According to HISS, hexagonal FePdS2 in P-6m2, no. 187 (at a pressure of 8 GPa) has a density of states within about 0.2 eV of the Fermi level of 0.251 states/eV per atom. At the PBEsol level, tetragonal ScZrBi in I4/mmm, no. 139 (-1.5% isotropic strain within the (110) plane) shows a density of states within about 0.2 eV of the Fermi level of 0.996 states/eV per atom, an energy relative to the unstrained cell of 6.430 meV/atom and a mean in-plane stress, positive in tension of -2.933 GPa. According to LDA, orthorhombic MgCdSn2O4 in Cmmm, no. 65 has a density of states within about 0.2 eV of the Fermi level of 0.206 states/eV per atom. At the PBEsol level, orthorhombic nickel germanide (+2% biaxial (001) strain at constant perpendicular cell length) shows a density of states within about 0.2 eV of the Fermi level of 0.288 states/eV per atom and a mean in-plane stress, positive in tension of 6.663 GPa. According to PBEsol, AlTi2NbN4 in R3m has a density of states within about 0.2 eV of the Fermi level of 0.282 states/eV per atom. According to WC, cubic LuRuZn4 in F-43m, no. 216 (remark: doubtful: the average over energy may be far from the value at the Fermi level itself, and can even change the other way) has a density of states within about 0.2 eV of the Fermi level of 0.622 states/eV per atom. According to LDA, tetragonal ZnInN in P4/nmm, no. 129 has a density of states within about 0.2 eV of the Fermi level of 0.335 states/eV per atom. At the HSE06 level, hexagonal Mg6AgGa2 in P-62m, no. 189 (fixed Mg6CuGa2 cell) shows a density of states within about 0.2 eV of the Fermi level of 0.311 states/eV per atom. At the r²SCAN-L level, hexagonal Pt2Al3 in P63/mmc, no. 194 (at a pressure of 6 GPa) shows a density of states within about 0.2 eV of the Fermi level of 0.397 states/eV per atom. At the r2SCAN level, Ta2Nb4FeIr in Pm shows a density of states within about 0.2 eV of the Fermi level of 0.571 states/eV per atom. According to PBEsol, orthorhombic MoCo5 in Cmmm, no. 65 has a density of states within about 0.2 eV of the Fermi level of 1.309 states/eV per atom, a spin polarisation near the Fermi level of -24.24 % and a largest spin moment on one atom of 1.158 μB. At the r²SCAN+rVV10 level, TiSnSSe3 in Cm shows a density of states within about 0.2 eV of the Fermi level of 0.220 states/eV per atom. According to r²SCAN+SOC, cubic Hf2CrMn in Fm-3m, no. 225 (uniaxial strain ∥ [111]: -3%) has a density of states within about 0.2 eV of the Fermi level of 0.654 states/eV per atom, a largest spin moment on one atom of 2.654 μB and a largest orbital moment on one atom, in size of 0.086 μB. According to PBEsol, cubic MgSn3N in Pm-3m, no. 221 has a density of states within about 0.2 eV of the Fermi level of 0.864 states/eV per atom, an elastic constant C11 of 57.07 GPa, an elastic constant C12 of 67.62 GPa and an elastic constant C44 of -2.86 GPa. According to r2SCAN, CsCd4Bi3 in P4/mmm (on the lattice of RbCd4Bi3) has a density of states within about 0.2 eV of the Fermi level of 0.113 states/eV per atom. At the r2SCAN level, rhombohedral Ti3Mo2C2N3 in R3m, no. 160 (at a pressure of 4 GPa) shows a density of states within about 0.2 eV of the Fermi level of 0.417 states/eV per atom.